Simulation summary

r2SCAN+rVV10 predicts that Er7FeI12 (R-3, no. 148) has a total mag. moment w/o 4f contribution of 1 μB per formula unit and a magnetization excluding 4f moments of 0.017 T.
r2SCAN+U predicts that samarium manganite (Pnma, no. 62) has a total mag. moment w/o 4f contribution of 4 μB per formula unit and a magnetization excluding 4f moments of 0.79 T.
r2SCAN+U predicts that ErCu3O2(SeO3)2Cl (Pmmn, no. 59) has a total mag. moment w/o 4f contribution of 3 μB per formula unit and a magnetization excluding 4f moments of 0.17 T.
r2SCAN+U gives PrCu3Ru4O12 (Im-3, no. 204) (remark: 4f levels left out) a total mag. moment w/o 4f contribution of 8 μB per formula unit, a magnetization excluding 4f moments of 0.44 T and a percentage spin polarisation at EF without 4f moments of -100.
r2SCAN+rVV10 predicts that K3Sm3NpS8 (R-3m) has a total mag. moment w/o 4f contribution of 0.00 μB per formula unit.
r2SCAN gives Er6Co2Ga (Immm) a total mag. moment w/o 4f contribution of 0.30 μB per formula unit, a magnetization excluding 4f moments of 0.017 T and a percentage spin polarisation at EF without 4f moments of -17.
r2SCAN+rVV10 predicts that Tb7MnBr12 (R-3, no. 148) has a total mag. moment w/o 4f contribution of 0.00 μB per formula unit.
r2SCAN predicts that praseodymium cuprate (Cmce, no. 64) has a total mag. moment w/o 4f contribution of 0.00 μB per formula unit.